An ordered monolayer of the thiol C18H38S (R-SH → RS* + ½ H2, R = octadecyl) on pristine (111) facet of Cu (packing density 5.21 molecules/nm², 2 per supercell) was studied in optB88-vdW on rev-vdW-DF2 geometries (remark: not checked against measurements; without the metal adatoms that real thiolates bind), where its energy change per molecule on reaction of the gas with the uncoated surface (negative if energy is released) equals -3.19 eV.
Ta at the Mo(110)/β-Si3N4(0001) coincidence interface (Γ = 1/1.05 atoms/nm², 15:2 interface supercell, twisted by 19.5°, Si3N4 lattice strained 3.6% and 1.5%) was studied in RPBE (remark: the same calculation in r2SCAN missed its lab check; an idealized interface, with no sites tried inside the Si3N4), where its Rice-Wang change in cleavage work per impurity atom (negative when embrittling), impurity left on the Mo side of the cleaved interface equals 0.36 eV.
Within r²SCAN+rVV10, the reaction O-AlMeCl* + H2O → O-AlCl(OH)* + CH4 (co-reactant's ligand exchange; following O-H* + AlMe2Cl → O-AlMeCl* + CH4; the grafted Al is bonded to one O and one OH of the surface) on OH-terminated amorphous InGaZnO4 (6.9 OH/nm²) (cell cross-section 1.16 nm² parallel to the surface) (remark: one patch of a glass that a learned potential made; other bonds change too) is found to have a new Al-O bond length in the product of 1.79 Å and a new H-O bond length in the product of 0.96 Å.
the gas-phase reaction NH2Cl → NHCl + H was studied in CCSD(T)//PBE0-D3(BJ) (remark: not checked against measurements), where its BDE at 298 K equals 383.0 kJ mol⁻¹.
Within r²SCAN on HSE06 geometries, Cr on Ga's site in wurtzite GaN (space group P63mc) (charge 0, spin 3/2, about C1 symmetry, nucleus: N with 3 Ga at 1.95 Å and 1 Cr at 1.96 Å, 1.96 Å from the atom with the most spin) is found to have a quadrupolar coupling constant CQ for nitrogen-14 of -0.30 MHz and an atomic spin population (Voronoi partitioning) of 0.008 electrons.
ZnMe2 adsorbed on bare Rh(111) (coverage 1.01 per nm², reacted: split into ZnCH3 (on Rh) and CH3 (on Rh), 1 Zn-C bond opened) was studied in r²SCAN+rVV10, where its Bader net charge of the original adsorbate equals 0.04 e and its change in surface work function due to the adsorbate equals -0.33 eV.
Within ωB97M-V//ωB97X-D3(BJ), the gas-phase dissociation Ta(NMe2)5⁺ → Ta(NMe2)4 + NMe2⁺ (remark: not checked against measurements; a ground state's spin is unsure; the ion is taken intact, though it has a lower isomer) is found to have an energy change on dissociation at 0 K of 5.39 eV.
Within DFT (r2SCAN), a Ti-on-Al substitution in zinc blende AlP (in the q = +1 charge state) is found to have a Ti–P interatomic distance (4 closest P neighbours) of 2.39 Å and a spring constant along the Ti–P axis for each of the 4 nearest P atoms of 8.1 eV/Å².
Within RPBE, an adsorbed ruthenium cluster of 4 atoms on the clean W-terminated WC(0001) surface (without surface reaction) (remark: the same calculation in r2SCAN+rVV10 missed its lab check; a larger cell may hold a lower, longer shape) is found to have an energy of the heaped or upright form less the flat-lying form of 2.25 eV.
Ir_6/α-cristobalite SiO2(101), F coverage 4.9 per nm² (lowest-lying isomer found, unreacted with the support) was studied in HSE06+D3(BJ)//r²SCAN+rVV10 (remark: the same calculation in r2SCAN+rVV10 missed its lab check; rests on an intact structure that is metastable against reacting with the surface), where its Eb = (E_slab + n E_atom − E_cluster/slab)/n equals 3.56 eV and its ΔE of fission into supported clusters of size 4 and 2 equals 4.64 eV.
Within hybrid DFT (HSE06), a vacancy of N in wurtzite AlN (space group P63mc) (charge +2, spin 1/2, about C3v symmetry, nucleus: N with 4 Al at 1.82 to 1.93 Å, 3.17 Å from the atom with the most spin, mean of 3 alike) is found to have an isotropic ¹⁴N hfcc of 2.42 MHz, a nitrogen-14 anisotropic hyperfine parameter (A∥ − a)/2 of 0.85 MHz, a quadrupolar coupling constant CQ for nitrogen-14 of 0.33 MHz, an asymmetry of the EFG tensor of 0.79, an atomic spin population (Voronoi partitioning) of 0.016 electrons and a net s-electron spin within the atom's projector augmented-wave sphere of 0.001 electrons.
Within hybrid DFT (HSE06), dangling bond on a silicon atom with two Si and one O nearest neighbors, in the vicinity of the HfSiO4/Si(001) interface (0.6 Å into the Si from interface 2, the lower (001) face of Si against HfSiO4, total charge +1, reaction: Si-H + H in a bond of the channel → bare Si + H2) (remark: one path at one site in one model; this method missed its lab check) is found to have a forward energy barrier of 1.65 eV, a reverse barrier of 0.88 eV and a reaction energy, ΔE of 0.77 eV.
Within a collision-limit estimate on r²SCAN-D4//PBE0-D3(BJ), the gas-phase reaction Ru(CO)3 → Ru(CO)2 + CO (remark: not checked against measurements; a ground state's spin is unsure) is found to have an upper bound on log10(k∞/s⁻¹) at 200 °C of -3.1, an upper bound on log10(k∞/s⁻¹) at 300 °C of 0.5 and an upper bound on log10(k∞/s⁻¹) at 400 °C of 3.0.
the aqueous-phase reaction [B(OH)3(OOH)]⁻ + H2O2 → [B(OH)2(OOH)2]⁻ + H2O (undissociated species, c = 1 mol/L, pure H2O as implicit solvent only) was studied in ωB97M-V/C-PCM//B3LYP-D4 (remark: checked against only a few measurements), where its Gibbs free energy change for the reaction at 25 °C equals -12.3 kJ mol⁻¹.
Within r²SCAN+rVV10, rutile TiO2 with 1 Ti replaced by Al and 1 O by F in a supercell of 8 formula units ((101) film strained to lattice-match RuO2, minimum-energy configuration among those sampled, P1 space group, ideal rutile coordinate system) (remark: not checked against measurements; for one orientation of the dopants) is found to have a lattice parameter a of 4.599 Å, a lattice parameter b of 4.466 Å, a c-axis length of 2.953 Å, a unit-cell volume per formula unit (V/Z) of 30.32 Å³ and a max. cell-angle deviation from 90° of 0.8 degrees.
The reaction [C6H6N]* + Hf(NMe2)4 → NMe2* + [C6H6N]Hf(NMe2)3 (Hf(NMe2)4 = tetrakis(dimethylamido)hafnium) at a full inhibitor layer of aniline (bound by aniline → C6H6N* + ½ H2; 4.3 per nm²), less one molecule per cell, on pristine (110) surface of NiAl (at a gas pressure of 10 Pa, in a 0.92 nm² simulation cell) was studied in transition-state theory on r²SCAN+rVV10 (remark: not checked against measurements; crowded by its periodic images; from a constrained structure, not a true saddle; with estimated vibrations), where its log10 of net reaction events per site per second at 150 °C, disregarding competing reactions equals -23.1, its log10 of net reaction events per site per second at 250 °C, disregarding competing reactions equals -20.0 and its log10 of net reaction events per site per second at 350 °C, disregarding competing reactions equals -17.9.
A surface Hf atom (bonded to 6 O, and to S of the adsorbate; 1.6 Å below the adsorbate-free surface's top heavy atom) beside intact adsorbed thiophene on OH-terminated m-HfO2(-111) (terminal OH: 2.3 nm⁻², bridging OH: 2.3 nm⁻²) (surface coverage 0.76 nm⁻²) was studied in HSE06 ΔSCF on r²SCAN+rVV10 geometries (remark: its lab check passed, but had no case like this; less sure for a transition metal in a compound), where its Hf 4f7/2 core-level shift with respect to the substrate line equals 0.23 eV.
the sublimation 1/2 Nb2(C6H7P)4Cl8(s) → NbC12Cl4H14P2(g) (C6H7P has SMILES Pc1ccccc1) (Pbca molecular crystal, 4 f.u. per primitive cell) was studied in r²SCAN+rVV10//rev-vdW-DF2 (remark: the same calculation in rev-vdW-DF2 missed its lab check on differences between like compounds), where its electronic sublimation energy (no vibrational corrections) equals 195.6 kJ mol⁻¹ and its sublimation enthalpy at 298 K from the static energy with a −2RT correction equals 190.6 kJ mol⁻¹.
Randomly placed Pd vacancies in Pd2Al3 (space group P-3m1) (6.0 per 100 lattice sites, or 15% of the Pd sites) was studied in DFT (PBEsol), where its atomic RMSD from ideal lattice sites equals 0.07 Å and its largest principal strain against the perfect crystal at equal volume (in any cell, uncertain by up to 2 points) equals 0.5 %.
Within HSE06 on r²SCAN geometries, an O atom (bonded to 2 In and 1 Zn; to 3 In and 1 Zn without the defect; 2.90 Å from the defect) at interstitial H (charge +1; as a hydroxyl; nearest metals In at 2.6 Å, In at 2.7 Å, In at 2.7 Å, Zn at 2.9 Å and Ga at 3.0 Å) in a-InGaZnO (In:Ga:Zn = 3:1:2) (remark: such values missed their lab check; a learned potential made the glass; the structure isn't a minimum in HSE06) is found to have a ¹⁷O QCC (C_Q) of 4.79 MHz.
Within a collision-limit estimate on ωB97M-V//PBE0-D3(BJ), the gas-phase reaction BMe2(NEtMe) → BMe(NEtMe) + Me (remark: not checked against measurements) is found to have an upper bound on log10(k∞/s⁻¹) at 200 °C of -28.9, an upper bound on log10(k∞/s⁻¹) at 300 °C of -20.6 and an upper bound on log10(k∞/s⁻¹) at 400 °C of -14.7.
Within r²SCAN+rVV10, the reaction Na-O + H2O → Na-OH + H-O of one molecule with one Na-O bond in glassy Na2Si2O5 (for cleavage of one typical Na–O bond of length 2.2 Å, Na center bound to 6 O, departing O bound to 1 Si and 3 Na, angles at O of 93°, 103° and 124° to the bond) (remark: barely checked against measurements; a learned potential made the glass; other bonds change too; probably about 0.2 eV too low, to judge by coupled cluster on molecules; the search is unsure in glasses with a metal; includes the molecule's move from another atom, where it may react more easily; the attacked bond doesn't fully break) is found to have an energy barrier relative to the most stable pre-reaction complex at the bond of 1.16 eV.
the splitting of an adsorbed C2H6 molecule into 2 CH3 adspecies on Co/Si-terminated CoSi2(110) was studied in harmonic transition-state theory on optB88-vdW//rev-vdW-DF2 (remark: the same calculation in rev-vdW-DF2 missed its lab check on barriers), where its log10 of the forward rate constant in s⁻¹ at 200 °C equals -14.8, its log10 of the forward rate constant in s⁻¹ at 300 °C equals -10.3, its log10 of the forward rate constant in s⁻¹ at 400 °C equals -7.1, its log10 of the reverse rate constant in s⁻¹ at 300 °C, per site at unit coverages equals -10.5 and its log10 of the probability of reaction per surface impingement from the gas at 300 °C equals -21.8.
Within a collision-limit estimate on ωB97M(2)//PBE0-D3(BJ), the gas-phase reaction Si(nPr)(OMe)3 → Si(OMe)3 + nPr (remark: not checked against measurements) is found to have an upper bound on log10(k∞/s⁻¹) at 200 °C of -23.5, an upper bound on log10(k∞/s⁻¹) at 300 °C of -15.8 and an upper bound on log10(k∞/s⁻¹) at 400 °C of -10.5.